Simulation summary

1. first transition state in the aqueous cleavage of the Sn-N bond of SnF3-NHSn(OH)3 (a cluster model of the oxidised surface of a nitride of Sn) by HF with H3O⁺, 3 further explicit waters, etchant at 1 mol/L, its parts already together, a path on which the metal first binds the new group; at this point: Sn-F forms and 2 H transfers: ωB97M-V/SMD//B3LYP-D4 Wiberg index of the scissile Sn–N bond to the leaving group 0.52, IAO charge on the central Sn atom 2.11 e, IAO charge on the leaving N -0.94 e
2. intermediate of H3PO4-mediated Sn-N bond scission in Sn(OH)3-NHSn(OH)3 (cluster model of the surface oxide on Sn nitride) in water, 3 further explicit waters, etchant at 1 mol/L, a path on which the metal first binds the new group; at this point: with the bond whole and a new group other than water on the metal: ωB97M-V/SMD//B3LYP-D4 Wiberg index of the scissile Sn–N bond to the leaving group 0.52